DFT results

At the r²SCAN with hybrid band edges level, amorphous ZrO1.71N0.19/GaAs (remark: a learned potential made the glass; this method failed its lab check) shows a conduction-edge offset (insulator minus the semiconductor) of 1.154 eV and a valence-edge offset (barrier for holes from the semiconductor into the insulator) of 2.352 eV.
According to HSE06, Zn_Ga substitutional defect at the interface between Pt(001) and GaN(0001) (1.42×10¹⁴ per cm²) (remark: the cell has a built-in field; a lone dopant may differ; an idealized interface; the same calculation in r2SCAN failed its lab check on Si and Ge) has a ΦBn of 2.23 eV and a ΦBp of 0.97 eV.
At the r²SCAN+rVV10 with HSE06 band edges level, the cubic YH2(111)/cubic SrF2(111) contact (remark: this method failed a lab check: a barrier's change between two metals on one substrate) shows an electron injection barrier of 1.66 eV and a hole injection barrier of 7.41 eV.
According to HSE06, Se_Si substitutional defect at the C54 TiSi2(010)/Si(001) interface (1.35×10¹⁴ per cm²) (remark: an idealized interface; the same calculation in r2SCAN failed its lab check) has a ΦBn of 0.36 eV and a ΦBp of 0.79 eV.